Simulation summary

Crystal & Space group & System & Method & Remark & Electron affinity χ [eV] & experiment \\
\hline
ordered BiBr0.5ICl1.5 & - & isolated sheet & PBEsol & doubtful & 4.31 & - \\
HfSe2 & - & substitutional Pt on the Hf site in a sheet, 1-in-12 replacement & HSE06 & - & 4.73 & - \\
ordered Ga0.75Al0.25As & Cm & (010) surface plane, 7.9 Å slab & PBE0@PBE & - & 3.26 & - \\
NaNO2 & Imm2 & (110) surface, 15.2 Å film & revTPSS & - & 3.05 & - \\
ordered SnS0.5Se1.5 & Pm & isolated sheet, layer number N = 1 & LDA & doubtful & 5.59 & - \\
thortveitite-type Y2Si2O7 & - & (110) surface plane, 10.7 Å slab & PBE0@PBE & - & 1.33 & - \\
ordered Sr0.5Ca0.5S0.5Te0.5 & R3m & (11-20) surface plane, 11.0 Å slab & HSE06 & - & 2.27 & - \\
Sb2SeS2 & - & sheet & HSE06@PBE & doubtful & 3.98 & - \\
anatase-type ZrO2 & I41/amd & (001) surface, 8.0 Å film & PBE & - & 2.62 & ZrO2 (phase not stated): electron affinity 2.5 eV \\
InAl2As3 & P3m1 & (11-20) surface plane, 8.2 Å slab & PBEsol & - & 4.16 & - \\
GaAlO3 & R3c & (11-20) surface plane, 9.8 Å slab & HSE06@PBE & - & 4.43 & - \\
Ge2N2O & Cmc2_1 & (010) surface plane, 5.8 Å slab & PBE & - & 4.91 & - \\
anticotunnite Na2S & - & (001) surface plane, 16.6 Å slab & RPBE & - & 1.83 & - \\
CdI2-type HfS2 & - & isolated sheet, 4-layer stack & HSE06@PBE & - & 4.87 & - \\
ZnSnN2 & R3m & (11-20) surface plane, 8.5 Å slab & PBE & - & 4.95 & - \\
wurtzite GaAs & - & (11-20) surface plane, 4.0 Å slab & HSE06@PBE & - & 3.46 & GaAs (F-43m): electron affinity 4.07 eV (p-type) \\
WSe2 & - & isolated sheet & PBEsol & - & 3.46 & - \\
CdHg2SeTe2 & P3m1 & (11-20) surface plane, 9.2 Å slab & r²SCAN+rVV10 & - & 4.24 & - \\
YLuCl6 & C2 & sheet, 4 layers & PBE+D3(BJ) & - & 3.40 & - \\
polar orthorhombic HfO2 & Pca2_1 & (100) surface plane, 7.9 Å slab & PBE & - & 2.88 & HfO2 (phase not stated): electron affinity 2.5 eV \\
cubic Rb2Se & - & (111) surface plane, 4.6 Å slab & PBE+D3(BJ) & - & 1.27 & - \\
CuGaAsCl & Cc & (010) surface plane, 3.9 Å slab & PBE & - & 3.45 & - \\
ordered GeS0.5Se0.5 & P2_1/m & isolated sheet, 2-layer stack & r2SCAN & - & 3.44 & - \\
BiSbSeTe2 & C2/m & isolated sheet, 2-layer stack & PBE+D3(BJ) & - & 4.47 & - \\